According to r2SCAN-D4/SMD//B3LYP-D4, the aqueous-phase reaction of HF2⁻ with Si(OH)3-SiH2OH (Si cluster model) that breaks the Si-Si bond (associative pathway, 3 additional explicit waters, etchant concentration 1 mol/L) (remark: this method missed its lab check) has a ΔG of the product complex vs. separated reactants (25 °C) of -137.5 kJ mol⁻¹.
At the HSE06-D3(BJ)//r2SCAN+rVV10 level, the reaction Si3H8(g) + H* → SiH3* + Si2H6(g) (exchange with a surface group; the two bonds swap partners) at a surface Ge atom on Ge(110) surface with H termination (cell cross-section 1.36 nm² parallel to the surface) (remark: not checked against measurements) shows a precursor-state adsorption energy before reaction (negative = bound) of -0.51 eV, an E_rxn (separated products vs. separated reactants) of -0.37 eV, an E_rxn with the gaseous product still adsorbed, relative to the separated reactants of -0.76 eV and an energy of desorption of the gaseous product of 0.39 eV.